First-principles data

zircon (ZrSiO4), point defect Na_Si, growth conditions chosen to minimise the dopant's formation energy, chemical potentials of -2.56 eV (Na) and -7.11 eV (Si) referenced to the elements; r²SCAN with HSE06 band edges (remark: not converged with the cell's size; an unsure finite-size correction; not checked against measurements); formation energy with Fermi level at valence band top (charge -3): 13.90 eV; formation energy with Fermi level in mid gap: 4.23 eV